DFT results

Formula; Symmetry; Functional; Bulk modulus [GPa]
Ag4 Se5 Sn1; I4/m, tetragonal; MACE-MPA-0 (machine-learned potential); 53
BaCdOS; P63mc; SevenNet-0 (machine-learned potential); 52